Simulation summary

1. amorphous HfO2 with 6.7 OH per nm², reaction O-[C6H11]* + Ru(EtCp)2 → O-Ru(EtCp)* + [C6H11]EtCp (Ru(EtCp)2 = bis(ethylcyclopentadienyl)ruthenium) at a full inhibitor layer of 3-hexyne (bound by hexyne + H* → C6H11*; 2.5 per nm²), 1.19 nm² cell, gas at 10 Pa: transition-state theory on ωB97M-V//r²SCAN+rVV10 (remark: not checked against measurements; an unconfirmed saddle; one patch of a glass that a learned potential made; the separated products may be too high; with estimated vibrations) log10 of the net rate per site in s⁻¹ at 150 °C, ignoring competing reactions -39.0, log10 of the net rate per site in s⁻¹ at 250 °C, ignoring competing reactions -31.9, log10 of the net rate per site in s⁻¹ at 350 °C, ignoring competing reactions -27.1
2. AlN(0001) surface (3/4 ML NH<sub>2</sub> + 1/4 ML NH<sub>3</sub> atop Al) bearing N-MoOCl<sub>3</sub>* formed from N-H* and MoOCl<sub>4</sub> with release of HCl, reaction MoOCl3* + H2 → MoHCl3(OH)*, cell footprint 1.00 nm², gas pressure set to 10 Pa: transition-state theory on optB88-vdW//r²SCAN+rVV10 (remark: not checked against measurements; the polar slab has an unscreened field; the precursor's own reaction is doubtful; the product can fall back, so it assumes a further step that takes 1 s; the reference surface relaxed to a lower form; with estimated vibrations) log10 of the net rate per site in s⁻¹ at 150 °C, ignoring competing reactions -21.3, log10 of the net rate per site in s⁻¹ at 250 °C, ignoring competing reactions -19.0, log10 of the net rate per site in s⁻¹ at 350 °C, ignoring competing reactions -17.8, log10 of the net rate per site in s⁻¹ at 450 °C, ignoring competing reactions -17.0
3. amorphous Si3N4 with 4.3 NH2 and 4.3 NH per nm², reaction [CH3O3S]* + MoO2Cl2 → Cl* + [CH3O3S]MoO2Cl at a full inhibitor layer of methanesulfonic acid (bound by MeSO3H + NH2* → CH3SO3* + NH3; 3.4 per nm²), less one molecule per cell,, 1.16 nm² cell, gas at 10 Pa: transition-state theory on ωB97M-V//r²SCAN+rVV10 (remark: not checked against measurements; its edge-sharing tetrahedra may be unusually reactive; one patch of a glass that a learned potential made; the slab has a lower form; with estimated vibrations) log10 of the net rate per site in s⁻¹ at 250 °C, ignoring competing reactions -13.3, log10 of the net rate per site in s⁻¹ at 400 °C, ignoring competing reactions -10.6, log10 of the net rate per site in s⁻¹ at 550 °C, ignoring competing reactions -8.8
4. SiO<sub>2</sub>(101) (α-cristobalite, OCH<sub>3</sub> coverage 4.9 nm⁻²), reaction aniline → NHPh* + H* (by N-H scission, opening one of the surface's Si-O bonds), cell footprint 1.63 nm², gas pressure set to 10 Pa: transition-state theory on optB88-vdW//r²SCAN+rVV10 (remark: r2SCAN+rVV10 missed its lab check on sticking probabilities; the product can fall back, so it assumes a further step that takes 1 s; with estimated vibrations) log10 of the net rate per site in s⁻¹ at 150 °C, ignoring competing reactions -24.7, log10 of the net rate per site in s⁻¹ at 250 °C, ignoring competing reactions -22.9, log10 of the net rate per site in s⁻¹ at 350 °C, ignoring competing reactions -21.7, log10 of the net rate per site in s⁻¹ at 450 °C, ignoring competing reactions -20.8
5. pristine Ru(0001), reaction Ti(NMe2)4 → Ti(NMe2)3* + NMe2* (Ti(NMe2)4 = tetrakis(dimethylamido)titanium) at a full inhibitor layer of acetylacetone (enol) (bound by Hacac → C5H7O2* + ½ H2; 2.5 per nm²), less one molecule per cell,, cell footprint 1.57 nm², gas pressure set to 10 Pa: transition-state theory on optB88-vdW//r²SCAN+rVV10 (remark: not checked against measurements; a product has no bond to the surface, and might desorb; from a constrained structure, not a true saddle; the inhibitors move aside, over an unknown barrier; the product can fall back, so it assumes a further step that takes 1 s; with estimated vibrations) log10 of the net rate per site in s⁻¹ at 150 °C, ignoring competing reactions -23.3, log10 of the net rate per site in s⁻¹ at 250 °C, ignoring competing reactions -22.8, log10 of the net rate per site in s⁻¹ at 350 °C, ignoring competing reactions -22.3
6. TiN(100) (clean surface), reaction [C6H4N3]* + Ru(tmm)(CO)3 → [C6H4N3]Ru(tmm)(CO)2* + CO (Ru(tmm)(CO)3 = tricarbonyl(trimethylenemethane)ruthenium) at a full inhibitor layer of benzotriazole (bound by benzotriazole → C6H4N3* + ½ H2; 5.0 per nm²), cell footprint 1.78 nm², gas pressure set to 10 Pa: transition-state theory on optB88-vdW//r²SCAN+rVV10 (remark: not checked against measurements; from a constrained structure, not a true saddle; other bonds change too; the final products' energy is unknown; with estimated vibrations) log10 of the net rate per site in s⁻¹ at 150 °C, ignoring competing reactions -71.1, log10 of the net rate per site in s⁻¹ at 250 °C, ignoring competing reactions -58.0, log10 of the net rate per site in s⁻¹ at 350 °C, ignoring competing reactions -49.0
7. pristine Co(0001), reaction Ru(EtCp)2 → Ru(EtCp)* + EtCp* (Ru(EtCp)2 = bis(ethylcyclopentadienyl)ruthenium) at a full inhibitor layer of acetic acid (bound by AcOH → C2H3O2* + ½ H2; 6.8 per nm²), less one molecule per cell,, cell footprint 1.47 nm², gas pressure set to 10 Pa: transition-state theory on rev-vdW-DF2//r²SCAN+rVV10 (remark: not checked against measurements; from a constrained structure, not a true saddle; the final products' energy is unknown; the inhibitors move aside, over an unknown barrier; with estimated vibrations) log10 of the net rate per site in s⁻¹ at 150 °C, ignoring competing reactions -49.1, log10 of the net rate per site in s⁻¹ at 250 °C, ignoring competing reactions -40.0, log10 of the net rate per site in s⁻¹ at 350 °C, ignoring competing reactions -33.7
8. a-TiO<sub>2</sub> (4.1 OH/nm²), reaction O-H* + HfCl4 → O-HfCl3* + HCl at a full inhibitor layer of ethanol (bound by EtOH + OH* → C2H5O* + H2O; 4.1 per nm²), less one molecule per cell,, cell footprint 1.46 nm², gas pressure set to 10 Pa: transition-state theory on r²SCAN+rVV10 (remark: not checked against measurements; from a constrained structure, not a true saddle; one patch of a glass that a learned potential made; the products lie above the transition state; with estimated vibrations) log10 of the net rate per site in s⁻¹ at 150 °C, ignoring competing reactions -1.4, log10 of the net rate per site in s⁻¹ at 250 °C, ignoring competing reactions 1.9, log10 of the net rate per site in s⁻¹ at 350 °C, ignoring competing reactions 3.8